compound & space group & theory & highest zone-centre vibration of the computed cell [cm⁻¹] \\
\hline
YSc3Al2N6 & Pmm2 & PET-OMat-S (machine-learned potential) & 705.9 \\